Calculated properties

When substitutional Si on an Al site at the metastable Al-terminated θ-CuAl₂(001)/Ta-terminated WC-type TaN(0001) coincidence interface (on the most strongly compressed Al site, 1.08 nm²/solute, 3:15 matched surface cells, rotated 15°, TaN strained by 0.1%/-3.7%) is calculated with r2SCAN meta-GGA (remark: not checked against measurements; an idealized interface, with no sites tried inside the TaN; the clean interface may be only metastable), the bulk-to-segregation-site energy difference for the solute, substitutional in bulk CuAl₂ as reference (negative = exothermic segregation) is -0.28 eV.